monoclinic ScPu₂Br₆ (C2/m, no. 12) by r2SCAN+rVV10 => shortest Sc–Br distance 2.72 Å, shortest Pu–Br distance 2.96 Å
monoclinic C₅H₆N₃NaO₇ (P2₁/m, no. 11) by r2SCAN+rVV10 => shortest O–H distance 0.97 Å, shortest C–H distance 1.08 Å, shortest O–N distance 1.23 Å, shortest C–O distance 1.24 Å, shortest C–N distance 1.34 Å, closest C–C contact distance 1.39 Å
rhombohedral Rb₂NpI₆ (R3̄, no. 148) by r2SCAN+rVV10 => shortest Np–I distance 2.99 Å, shortest Rb–I distance 3.70 Å
Ga2HfBr6 (P-31m) by r2SCAN+rVV10 => shortest Hf–Br distance 2.62 Å, shortest Ga–Br distance 3.04 Å
cubic Ag₄(SO₄)Te (P2₁3, no. 198) by DFT (r2SCAN) => shortest S–O distance 1.47 Å, shortest Ag–O distance 2.39 Å, shortest Ag–Te distance 2.78 Å
monoclinic Sr₂GeO₄ (P2₁/c, no. 14) by DFT (r2SCAN) => shortest Ge–O distance 1.73 Å, shortest Sr–O distance 2.38 Å
LaTi2O5 (Pmmn) by DFT (r2SCAN) => shortest Ti–O distance 1.76 Å, shortest La–O distance 2.46 Å
monoclinic Pu(HF₂)F₃ (C2/c, no. 15) by r2SCAN+rVV10 => shortest H–F distance 1.13 Å, shortest Pu–F distance 2.04 Å
monoclinic Ag₃MnBr₈ (C2/m, no. 12) by r2SCAN+U+rVV10 => shortest Ag–Br distance 2.58 Å, shortest Mn–Br distance 2.64 Å
tetragonal CoCu₃Al₄ (P4/mmm, no. 123) by DFT (r2SCAN) => shortest Co–Al distance 2.46 Å, shortest Cu–Al distance 2.54 Å
BiPt2Se3 (P-3m1) by r2SCAN+rVV10 => shortest Pt–Se distance 2.50 Å, shortest Bi–Pt distance 2.82 Å
monoclinic CdPtGeO₅ (C2/c, no. 15) by DFT (r2SCAN) => shortest Ge–O distance 1.76 Å, shortest Pt–O distance 1.98 Å, shortest Cd–O distance 2.15 Å
tetragonal TiSn₂O₄ (P4₂/mbc, no. 135) by DFT (r2SCAN) => shortest Ti–O distance 1.97 Å, shortest Sn–O distance 2.10 Å
orthorhombic DyFeC₂ (Amm2, no. 38) by DFT (r2SCAN) => closest C–C contact distance 1.41 Å, shortest Fe–C distance 1.91 Å, shortest Dy–C distance 2.59 Å
monoclinic MnSnBr₄ (C2/m, no. 12) by r2SCAN+U+rVV10 => shortest Mn–Br distance 2.69 Å, shortest Sn–Br distance 2.96 Å
rhombohedral LaGaO3 (R-3c) by DFT (r2SCAN) => shortest Ga–O distance 1.98 Å, shortest La–O distance 2.43 Å